{"formula": "ScRhAu2", "sg": "P4/mmm", "xc": "BEEF-vdW", "lowest optical phonon at the zone centre (negative if imaginary) [cm⁻¹]": 85.98}